Computed values

Co3 Li2 O6 in Cc was studied in r2SCAN+U, where its electron DOS mass mde equals 23 mₑ, its effective density of states in the conduction band at 300 K equals 2.8e+21 per cm³, its splitting between the lowest CB and the next like-spin CB equals 0.00 eV, its effective mass of holes equals 9.5 mₑ, its density of states effective mass of holes equals 11 mₑ and its valence band effective density of states Nv at 300 K equals 9.7e+20 per cm³.